Compound & Symmetry & System & Method & Remark & Result \\
\hline
monoclinic indium gallium zinc oxide & P2/m, #10 & nearest-neighbor Hf_In–O_i pair, ordered cation arrangement, most stable geometry at each charge q & DD-r2SCAN & its two charges lie on unlike sites or axes; not checked against measurements & (+/-) defect level above the top of the valence band 2.98 eV; ∂(ε(+1/-1) − E_VBM)/∂P -22 meV/GPa; pressure coefficient of EC − ε(+1/-1) 45 meV/GPa \\
hexagonal cobalt metal & P63/mmc, #194 & freestanding nanowire (growth direction [2-1-10], diameter 0.46 nm), 4 atoms per unit cell & DFT-PBEsol & - & max. site magnetic moment 1.83 μ_B; lowest site magnetic moment (largest moment taken as positive) 1.80 μ_B; sum of local magnetic moments per 4-atom cell 7.26 μ_B \\
elemental silicon & - & nearest-neighbor Al_Si–B_Si pair, charge -1, spin 1/2, about C3v symmetry, nucleus: Si with 4 Si at 2.36 to 2.37 Å, 6.44 Å from the atom with the most spin, mean of 3 alike & PBEsol on HSE06 geometries & probably depends on the cell's size; the isotropic part lacks core polarization & isotropic hyperfine interaction with the ²⁹Si nucleus -1.95 MHz; axial spin-dipolar term b of the ²⁹Si A-tensor (A∥ = a_iso + 2b) -1.71 MHz \\
bare amorphous HfO2 & - & recoil ejection of O from the surface, kick along the outward normal to the O atom, which has 2 O-Hf bonds to the surface and is outermost, 1.19 nm² cell at 0 K, one trajectory after a recoil of 10.46 eV & r2SCAN molecular dynamics & a learned potential made the glass & peak pull-back force F_max(O) 6.02 eV/Å; oxygen height increase Δh at peak force 0.89 Å; trajectory angle to the surface normal upon detachment of the oxygen 26 deg; lateral KE of the ejected O as it comes clear 0.20 eV; slab kinetic energy as the O atom clears the surface 0.18 eV; Δr_max of the slab atoms as the ejected O comes clear 0.25 Å \\
amorphous In-Ga-Zn oxide (In:Ga:Zn = 1:1:4) & - & O atom (bonded to 1 In, 1 Ga and 2 Zn; 3.38 Å from the defect) at an O vacancy (charge 0; the missing O was bonded to 4 Zn; nearest metals Zn at 1.5 Å, Zn at 1.8 Å, Zn at 1.9 Å, Zn at 2.8 Å and Zn at 3.3 Å) & LAK on r2SCAN geometries & such values missed their lab check; a learned potential made the glass & electric quadrupole coupling constant C_Q of the O-17 nucleus 1.49 MHz \\
NClBr + Cl⁺ + 2e⁻ channel in the electron ionization of gas-phase NCl2Br & - & - & r2SCAN-D4//ωB97X-D3(BJ) & not checked against measurements & minimum energy thermochemically required for the reaction at 0 K 14.39 eV \\
Al(dmap)I adsorbed on Al-terminated θ-CuAl2(001) & - & dmap: 1-dimethylamino-2-propoxide & r2SCAN+rVV10//rev-vdW-DF2 & the same calculation in rev-vdW-DF2 missed its lab check & formation energy (against Al(s), CH4(g), H2O(g), NH3(g), HI(g) and H2(g)) 0.73 eV \\
amorphous WO3 with 4.1 OH per nm² (a model of tungsten's native oxide) & - & MoO2Cl2 adsorbed on a full inhibitor layer of bis(dimethylamino)dimethylsilane (bound by SiMe2(NMe2)2 + 2 H* → SiC4H13N* + C2H7N; 2.0 per nm²), 1.46 nm² cell & r2SCAN+rVV10 & not checked against measurements; one patch of a glass that a learned potential made; other bonds change too & adsorption energy of the intact molecule, negative when bound -0.88 eV \\